chalcopyrite ZnSnP2 (I-42d) by PBEsol on HSE06 bands+SOC => electron mobility (directional average, 300 K) 3956 cm2/V·s, mobility of electrons within the basal plane at T = 300 K 4062 cm2/V·s, c-axis electron mobility μ$_{n}$ (300 K) 3743 cm2/V·s, hole mobility at 300 K averaged over x, y and z 248.1 cm2/V·s, hole mobility perpendicular to the c axis at 300 K 250.9 cm2/V·s, hole mobility parallel to c at T = 300 K 242.4 cm2/V·s [experiment: hole mobility 55 cm²/(V s) (chalcopyrite)]